First-principles data

formula, symmetry, case, method, remark, ΔEf [eV]
Zr5RuSb3, P63/mcm, "neutral Ru-on-Zr antisite (7-fold site), 36-atom cell, from the pure elements", r2SCAN+SOC, doubtful: it includes the strain energy of another functional's geometry, 1.36